Calculated properties

crystal & symmetry & system & theory & remark & result \\
\hline
AlRu & Pm$\bar{3}$m & substrate-free layer, 3.01 nm thick, parallel to the (111) plane, 35 atomic layers, Al-terminated on both sides, T = 300 K, transport along [10$\bar{1}$], projected onto atomic spheres & r²SCAN & - & ballistic conductance projected onto layer 31 from the top (Al), normalised to the total 0.2 %; ballistic conductance projected onto layer 32 from the top (Ru), normalised to the total 4.6 %; ballistic conductance projected onto layer 33 from the top (Al), normalised to the total 0.2 %; ballistic conductance projected onto layer 34 from the top (Ru), normalised to the total 6.5 %; ballistic conductance projected onto layer 35 from the top (Al), normalised to the total 0.7 % \\
CoSi$_{2}$ & Fm$\bar{3}$m & substrate-free layer, 1.84 nm thick, parallel to the (111) plane, 18 atomic planes, both surfaces ending in Si 0.77 Å above the adjacent Co plane as cut, ordered N overlayer adsorbed on the upper surface at 8.2 atoms nm⁻², current in the [10$\bar{1}$] direction at 300 K, from atomic-sphere projections & r²SCAN & the adsorbed layer is unstable against desorbing as molecules & ballistic conductance projected onto layer 12 from the top (Si), normalised to the total 1.8 %; ballistic conductance projected onto layer 13 from the top (Si), normalised to the total 2.0 %; ballistic conductance projected onto layer 14 from the top (Co), normalised to the total 14.1 %; ballistic conductance projected onto layer 15 from the top (Si), normalised to the total 1.9 %; ballistic conductance projected onto layer 16 from the top (Si), normalised to the total 2.3 %; ballistic conductance projected onto layer 17 from the top (Co), normalised to the total 17.6 % \\